Calculated properties

According to BLYP, Y2Cu2Ga (space group Cmmm) (remark: doubtful: it includes the strain energy of another functional's geometry) has a formation energy of -0.42 eV/atom. According to PET-OMat-S (machine-learned potential), FeRh2In (space group P4/mmm) has a formation energy of -0.21 eV/atom. At the MACE-MPA-0 (machine-learned potential) level, Nb₄ZrC₄ (space group No. 87) shows a formation energy of -0.66 eV/atom. According to r2SCAN, VCoGe2 (space group P4/nmm) has a formation energy of -0.08 eV/atom. At the PET-OMat-S (machine-learned potential) level, TiPt3 (space group Pmmn) shows a formation energy of -0.83 eV/atom. At the LDA level, WGe₂ (tungsten digermanide) (space group No. 180) (remark: doubtful: it includes the strain energy of another functional's geometry) shows a formation energy of 0.11 eV/atom. According to PET-OMat-S (machine-learned potential), Y₂Ag₂Cd₃ (space group No. 12) has a formation energy of -0.31 eV/atom. According to r2SCAN, Cu₆In₂SnSb (space group No. 25) has a formation energy of 0.09 eV/atom.